Simulation summary

With PBE+D3(BJ), we obtain for InGaSeTe in P3m1 a lattice constant a of 4.051 Å, a lattice constant c of 33.12 Å, a density of 5.519 g/cm³, a mean distance to the nearest neighbour of 2.640 Å and a mean spacing of the layers of 8.280 Å.

Calculations on molybdenum monoboride (MoB) in #15 with DFT (r2SCAN) yield a lattice constant a of 3.151 Å, a lattice constant b of 8.499 Å and a lattice constant c of 3.086 Å.

Calculations on Bi substituting for Ge (BiGe) (site 1 of 3) in SnSi2Ge3 in #156 (1 in 12) with DFT (PBEsol) yield a lattice constant a of 4.101 Å, a lattice constant c of 10.05 Å, a mean distance from the doped site to its 4 nearest neighbours of 2.722 Å and a change in volume per atom of 3.075 %.

Calculations on Al3CuRu in #107 with DFT (PBE) yield a lattice constant a of 3.165 Å and a lattice constant c of 13.92 Å.

With DFT (PBE), we obtain for ordered Sr0.625Ca0.375 in #139 a lattice constant a of 8.342 Å and a lattice constant c of 11.45 Å.

With DFT (PBE), we obtain for SnIn3Au4 in #25 a lattice constant a of 3.817 Å, a lattice constant b of 4.309 Å and a lattice constant c of 10.76 Å.

Calculations on ZnPtZr4 in #12 with DFT-LDA yield a lattice constant a of 11.16 Å, a lattice constant b of 3.301 Å, a lattice constant c of 6.487 Å, a density of 9.059 g/cm³, a mean distance to the nearest neighbour of 2.844 Å and a β of the conventional cell of 106.5 °.

With DFT (r2SCAN), we obtain for GaAl5P4Sb2 in P1 a lattice constant a of 4.017 Å, a lattice constant b of 6.629 Å and a lattice constant c of 10.64 Å.